According to r²SCAN+D3(BJ), MoZrHfS6 (P312) (remark: doubtful: the cell and its end members may not have kept one structure) has an energy of mixing from HfZr2S6 and HfMo2S6 in the P-31m structure of 68.44 meV/atom.